crystal	case	theory	remark	E_seg vs. substitutional solute in bulk Ru (E_seg < 0: segregation favored) [eV]
Ta at the [1-100](11-24) STGB in hcp Ru (tilt axis [1-100], boundary plane (11-24))	on the Ru site under the strongest compression, 1 solute/0.65 nm²	r2SCAN meta-GGA	this method missed its lab check	-0.04